PBE0-D3(BJ) gives gaseous Pd(nacnac)2 (nacnac: N,N'-dimethyl-2,4-pentanediiminato) a R(Pd-N), central atom-ligand of 2.040 Å, an intrinsic atomic orbital partial charge on the central palladium of 0.75 e and a Bader partial charge on the Pd centre of 0.79 e.